Simulation summary

Task: estimate the r2SCAN+rVV10 result for Li₂PaSnCl₈ (space group P1̄).
Answer: electron effective mass for density of states calculations 11 m_0, 300 K effective density of conduction-band states N_C 8.7e+20 cm⁻³, CB1–CB2 separation within the CBM spin channel 0.07 eV, energy offset to the CBM of the other spin channel 0.31 eV, effective hole mass for density of states calculations 20 m_0 and valence-band effective DOS at room temperature 2.3e+21 cm⁻³

Task: estimate the r²SCAN result for YCuSn₂ (space group P4/nmm).
Answer: resistivity–mean free path product along the worst axis 34.9 ×10⁻¹⁶ Ω m²

Task: estimate the r²SCAN result for TiPd₂Au (space group Pmmn).
Answer: 450 nm reflectance 54 %, 550 nm reflectance 54 %, 633 nm reflectance 59 % and 650 nm reflectance 60 %

Task: estimate the r²SCAN result for BaCu3Se3 (space group Pm-3n).
Answer: L* (CIELAB colour) 53, CIE 1976 a* coordinate -4, yellowness (b*) -16 and C* value in CIELAB color space 17

Task: estimate the r2SCAN+rVV10 result for CdGaSbSe (space group R3m).
Answer: elastic constant C11 92.1 GPa, elastic constant C12 36.0 GPa, elastic constant C13 32.2 GPa, elastic constant C33 104 GPa, elastic constant C44 20.0 GPa and elastic constant C14 -7.7 GPa

Q: What does r²SCAN give for Au5Zn2 (space group C2/c)?
A: The mean atomic volume is 16.6 Å³ per atom.

Q: What does HSE give for Ag(O₂)F (space group P2₁)?
A: The calculated smallest valence-to-conduction band separation at the same k-point is 1.85 eV.

Q: What does r2SCAN+rVV10 give for Mg3In2F8 (space group C2/m)?
A: The ∂E_g/∂p is -220 meV/GPa, the calculated volume deformation potential of the band gap a_V is 3.84 eV, the calculated direct-gap volume deformation potential a_V is 2.66 eV and the hydrostatic bulk modulus is 17.5 GPa.